compound	symmetry	functional	result
MnPd₂	Pnma, No. 62	DFT (r2SCAN)	percent change in lattice parameter a per 1% change in volume 0.32; percent change in lattice parameter b per 1% change in volume 0.37; Δc/c (%) per 1% ΔV/V 0.31
Fe₄CoB₂P	I4/mcm, No. 140	DFT (r2SCAN)	percent change in lattice parameter a per 1% change in volume 0.32; Δc/c (%) per 1% ΔV/V 0.36
YAuGe	P6₃mc, No. 186	DFT (r2SCAN)	percent change in lattice parameter a per 1% change in volume 0.19; Δc/c (%) per 1% ΔV/V 0.62
CrP (chromium(III) phosphide)	Pnma, No. 62	DFT (r2SCAN)	percent change in lattice parameter a per 1% change in volume 0.40; percent change in lattice parameter b per 1% change in volume 0.39; Δc/c (%) per 1% ΔV/V 0.21
Bi2TeO6	Cmce	DFT (r2SCAN)	percent change in lattice parameter a per 1% change in volume 0.26; percent change in lattice parameter b per 1% change in volume 0.60; Δc/c (%) per 1% ΔV/V 0.14
Ca3Al2P4	C2/c	DFT (r2SCAN)	percent change in lattice parameter a per 1% change in volume 0.30; percent change in lattice parameter b per 1% change in volume 0.25; Δc/c (%) per 1% ΔV/V 0.44
FeIr₂	Cmcm, No. 63	DFT (r2SCAN)	percent change in lattice parameter a per 1% change in volume 0.31; percent change in lattice parameter b per 1% change in volume 0.36; Δc/c (%) per 1% ΔV/V 0.33
SrMgSi₂	Pnma, No. 62	DFT (r2SCAN)	percent change in lattice parameter a per 1% change in volume 0.33; percent change in lattice parameter b per 1% change in volume 0.34; Δc/c (%) per 1% ΔV/V 0.33
CaZnSiO4·H2O	Cc	DFT (r2SCAN)	percent change in lattice parameter a per 1% change in volume 0.37; percent change in lattice parameter b per 1% change in volume 0.43; Δc/c (%) per 1% ΔV/V 0.21
MgCdSn2P4	I-4	r2SCAN+rVV10	percent change in lattice parameter a per 1% change in volume 0.33; Δc/c (%) per 1% ΔV/V 0.33
Ga(NH₃)F₃	Aem2, No. 39	r2SCAN+rVV10	percent change in lattice parameter a per 1% change in volume 0.19; percent change in lattice parameter b per 1% change in volume 0.15; Δc/c (%) per 1% ΔV/V 0.66
Nb2CAs MAX phase	P63/mmc	DFT (r2SCAN)	percent change in lattice parameter a per 1% change in volume 0.37; Δc/c (%) per 1% ΔV/V 0.27